Simulation summary

Compound & Symmetry & Method & Result & experiment \\
\hline
Be15Nb2Ni2 & R-3m & r2SCAN & net magnetic moment μ 0.00 μB/atom & - \\
ClPt4SbTe3 & R-3m & r2SCAN & enthalpy of formation -0.44 eV atom⁻¹ & - \\
Cs6AuBiF & F-43m & r2SCAN & calculated energy gap 0.00 eV & - \\
NbO6RbW & P3 & r2SCAN & atomic volume 16.7 A^3/atom & - \\
EuNaOs4P4 & Cmmm & r2SCAN & atomic volume 16.6 A^3/atom & - \\
Ni2O9Sr6 & I4/m & r2SCAN & net magnetic moment μ 0.00 μB/atom & - \\
KCoS2 & I-42d & r2SCAN & net magnetic moment μ 0.00 μB/atom & - \\
Lu2ZrRh3 & P-3m1 & PBE & elastic shear modulus 31.4 GPa; Young modulus 87 GPa & - \\
AgCrF3 & C2/c & r2SCAN+U & atomic volume 13.4 A^3/atom & - \\
WO3 (tungsten(VI) oxide) & P2_12_12_1 & r2SCAN+D4 & enthalpy of formation -2.34 eV atom⁻¹ & WO3 (P21/c): formation enthalpy = -201.45 kcal/mol (298 K, yellow form) \\
PbCl2-type stannous chloride & - & r2SCAN+rVV10 & ρ 4.01 g/cm³; formation energy ΔEcp relative to the most competing phases -231 meV per atom; E_coh 3.25 eV atom⁻¹ & density = 3.9 g/cm³ (298 K), cohesive energy = 870.6 kJ/mol (enthalpy of atomisation at 298.15 K) \\
AlCrO7V & P1 & r2SCAN & atomic volume 12.4 A^3/atom & - \\